Compound & Method & Remark & Result \\
\hline
LaSc$_{0.25}$Lu$_{0.75}$O$_3$/SrSnO$_3$ heterojunction on SrSnO$_3$(001) & a dielectric-dependent hybrid with spin–orbit coupling & this method failed a lab check: barrier for electrons & electron barrier from the first layer into the second -3.112 eV \\
β-Al$_{1.5}$In$_{0.25}$Ga$_{0.25}$O$_3$/β-AlIn$_{0.5}$Ga$_{0.5}$O$_3$ heterojunction on β-Ga$_2$O$_3$(010) & a dielectric-dependent hybrid with spin–orbit coupling & this method failed a lab check: barrier for holes & hole barrier from the first layer into the second -0.127 eV \\